formula & space group & theory & E$_{f}$ [eV atom⁻¹] \\
\hline
V2Mo2O11 & C2/m & r2SCAN & -2.23 \\